Calculated properties

| compound | case | method | remark | greatest depth of the Xe (below the host's highest atom, negative above it) [Å] | closest approach of the projectile to any Pt atom [Å] | greatest recoil energy of any of the slab's Pt atoms [eV] |
|---|---|---|---|---|---|---|
| uncovered Pt(111) substrate | one impact of a neutral 14.3 eV Xe atom, angle to normal: 45°, impact parameters: 1.53 Å and 1.54 Å (two top-layer Pt atoms), slab temperature: 0 K | r2SCAN molecular dynamics | one trajectory, not a mean | -1.66 | 2.07 | 2.77 |